surface reaction CH2N_ads → CH2_ads + N_ads on NiAl(110), Al/Ni termination; r2SCAN+rVV10//rev-vdW-DF2 (remark: the same calculation in rev-vdW-DF2 missed its lab check); E_TS − E_IS, with the adsorbed reactant as initial state 1.88 eV
the fifth transition state in the aqueous cleavage of the Si-N bond of SiH2(NH2)-NHSiH3 (a cluster model of hydrogen-rich nitride or polysilazane) by F⁻, 3 further explicit waters, etchant at 1 mol/L, associative path; at this point: Si-N breaks; B3LYP-D4/C-PCM; silicon–nitrogen separation along the bond to the leaving group 2.449 Å; magnitude of the unstable-mode frequency 90 cm⁻¹
rutile germanium dioxide (No. 136), F–vacancy complex (FO–VGe), charge -3, atom: F with 2 Ge at 1.90 to 1.91 Å, part of the defect; r2SCAN ΔSCF (remark: such values missed their lab check, which had only other elements); F 1s XPS chemical shift vs. F on the O site (q = +1) -2.20 eV; initial-state term of ΔE_B(F 1s) (reference: F on the O site, defect charge +1) -2.44 eV; final-state component of the F 1s CLS (vs. F_O with q = +1) 0.24 eV
gaseous BH2(AsH3)⁺, singlet, cation of: (arsine)dihydridoboron; ωB97X-D3(BJ); central atom–ligand distance d(B–H) 1.182 Å; interatomic distance d(B-As) 2.063 Å; bond angle ∠(As–B–H) 116 degrees; bond angle ∠(H–B–H) 128 degrees
gas-phase reaction Al(CH3CH(CH3)O)(N(CH3)2)2 → AlH(N(CH3)2)2 + CH3C(CH3)O; r2SCAN-D4//PBE0-D3(BJ) (remark: the same calculation in ωB97M-V missed its lab check on main-group barriers; the saddle lies below the separated products); enthalpy of activation at 298 K for a single step 137.5 kJ mol⁻¹
breithauptite (nickel antimonide) (No. 194); RPBE + Boltzmann transport (remark: the same calculation in r2SCAN missed its lab check); phonon-limited electrical resistivity along a at 295 K 10.0 μΩ·cm; phonon-limited electrical resistivity along c at 295 K 12.9 μΩ·cm; phonon-limited electrical resistivity at 295 K, averaged over directions 10.8 μΩ·cm
gaseous CH3CH(CH3)NH2, 10 Pa in 100 Pa of N2; unimolecular rate theory on ωB97M-V//PBE0-D3(BJ) (remark: this method missed its lab check on main-group rates); upper bound on the total one-step unimolecular decomposition rate constant, as log10(k/s⁻¹), at 100 °C -26.6; upper bound on the total one-step unimolecular decomposition rate constant, as log10(k/s⁻¹), at 200 °C -17.9; upper bound on the total one-step unimolecular decomposition rate constant, as log10(k/s⁻¹), at 300 °C -11.8; upper bound on the total one-step unimolecular decomposition rate constant, as log10(k/s⁻¹), at 400 °C -7.2; temperature at which the upper bound on the total single-step unimolecular decomposition rate constant reaches 0.01 s⁻¹ 565 °C
[Ga(H2O)6]^3+ + CH4N2S <=> [Ga(CH4N2S)(H2O)5]^3+ + H2O (aqueous), ligand, in any protonation state: thiourea; r2SCAN-D4/SMD//B3LYP-D4 with no outer waters (remark: the same calculation in ωB97M-V/SMD missed its lab check; the method's mean absolute error on like measurements is 8.8 log units); log K for binding at 25 °C -1.0
amorphous SiO2 with 4.1 OH per nm², reaction FC6H4NH2 → C6H5FN* + H* (by N-H scission, opening one of the surface's Si-O bonds), 1.45 nm² cell; r2SCAN+rVV10 (remark: one patch of a glass that a learned potential made; the slab has a lower form); Bader charge on the reacting Si atom in the transition state 3.29 e; Bader charge on the reacting O atom in the transition state -1.59 e; Bader charge on the reacting N atom in the transition state -1.40 e; Bader charge on the reacting H atom in the transition state 0.53 e
amorphous In-Ga-Zn oxide (In:Ga:Zn = 2:1:2), Ga atom (bonded to 4 O; to 5 O without the defect; 2.69 Å from the defect) at an O vacancy holding one H (charge -1; as H on metal; the missing O was bonded to 2 In and 2 Zn; nearest metals Zn at 2.0 Å, In at 2.1 Å, In at 2.3 Å, Zn at 2.4 Å and Ga at 2.7 Å); r2SCAN meta-GGA (remark: not checked against measurements; a learned potential made the glass; it may ionize in a larger cell; metals trap two of the electrons, and in HSE06 such forms are almost never as stable as charge +1; without the cell's charged background, about 0.2 eV higher per unit of positive charge; with the core hole its sign may differ); initial-state contribution to the Ga 1s binding energy shift from the average over Ga atoms in the defect-free film 0.18 eV; change in the atom's initial-state Ga 1s binding energy on introducing the defect 0.20 eV
gas-phase dissociative electron attachment e⁻ + AlMe → Al⁻ + CH3; B2GP-PLYP-D3(BJ)//ωB97X-D3(BJ) (remark: not checked against measurements); E_th (thermochemical, 0 K) 2.66 eV
O vacancy with added H near the interface of SiO2 on the polar faces of GaN, 0.7 Å into the amorphous SiO2 from interface 1, the Ga face, (0001), of GaN against SiO2; HSE06 hybrid DFT (remark: one site in one model); total spin moment in charge state -1 0.00 Bohr magnetons; shortest interatomic distance from the H atom to a bonded neighbour, Ga, charge state -1 1.545 Å; q_IAO(H), charge state -1 -0.11 e
thermal ALD cycle [RhCl(CO)2]2/purge/H2/purge for Rh growth on Rh(111), doses: 10 Pa for 2 s then 100 Pa for 10 s, with 5 s purges; a mean-field microkinetic model on optB88-vdW//rev-vdW-DF2 (worse than guessing on published processes) (remark: this model missed its lab check; the model has no sink for the precursor's carbon, so any that stays limits growth); T_min of the ALD window (scan range 50–400 °C) 100 °C
amorphous mixed oxide of indium, gallium and zinc in the atomic proportions 3:1:2, O atom (bonded to 1 In, 1 Ga and 2 Zn at 1.90 to 2.23 Å), defect-free, quenched sample 7; LAK on r2SCAN geometries (remark: such values missed their lab check; a learned potential made the glass); nuclear quadrupole coupling constant C_Q of ¹⁷O 1.72 MHz
CHCC adsorbed on Al-terminated θ-CuAl2(001); rev-vdW-DF2 (remark: the surface itself rearranges); smallest bond length between C of the adsorbate and Al of the surface 2.02 Å; maximum C-C bond length within the adsorbate 1.37 Å; intra-adsorbate C–H bond length 1.10 Å
ZrO2 in space group Pca2₁ (No. 29), (011) film at 0% biaxial strain; r2SCAN+rVV10; density ρ 6.037 g/cm³; effective polar phonon frequency 307 cm⁻¹